compound, case, functional, remark, minimum Pd-Pd interatomic distance in the cluster [Å], d_min(H_surf) [Å], Bader net charge on the supported cluster (positive = electron-deficient) [e], cluster net spin magnetic moment from Hirshfeld analysis [μB], adhesion energy from a single-point free-cluster reference at the supported geometry (positive if bound) [eV]
a 6-atom Pd cluster on α-cristobalite SiO2(101) with 2.4 OSiMe3 and 2.4 OH per nm², lowest heaped or upright form, r²SCAN+rVV10, may include a change of the surface itself; an atom lies within the surface, 2.53, 2.02, 0.07, 1.9, 2.65